formula	symmetry	case	theory	max. atomic spin moment m_s [μ_B]
Al5 As2 P1 Sb2	R3m	V_Al× center (site 4 of 5), 70-atom simulation cell	DFT-LDA	0.474